Simulation summary

We ran HSE06-D3(BJ)//r2SCAN+rVV10 on the etch step Cl2(g) → Cl (held as an anion, near the surface but with no covalent bond to it) + Cl (on the site's own Si and its neighbour Si), with the surface's Si-Si parted (the first reaction of Cl2 near the Si-Si back bond of (*Si)2(*SiCl)SiCl) on Si(100) 2×1 with both atoms of every dimer bearing one Cl (periodic surface cell, 1.18 nm² in area) (remark: r2SCAN+rVV10 missed its lab check on barriers; another bond may react more easily) and found that its activation barrier (from the adsorbed state) is 0.79 eV, its transition-state energy (relative to the separated reactants) is 0.59 eV, its reverse barrier is 0.64 eV and its overall barrier (largest rise from any state to a later one) is 0.79 eV.
When the reaction O-Hf(NEtMe)3* + H2Se → O-Hf(NEtMe)2(SeH)* + HNEtMe (co-reactant's ligand exchange; following O-H* + Hf(NEtMe)4 → O-Hf(NEtMe)3* + HNEtMe; the grafted Hf is bonded to one O and one OH of the surface) on α-cristobalite SiO2(101) surface with a single-silanol density of 4.9 nm⁻² (slab model with a 1.63 nm² lateral cell) is calculated with ωB97M-V//r2SCAN+rVV10 (remark: r2SCAN+rVV10 missed its lab check on barriers; a lower path may exist), the activation barrier (from the adsorbed state) is 0.76 eV and the transition-state energy (relative to the separated reactants) is 0.31 eV.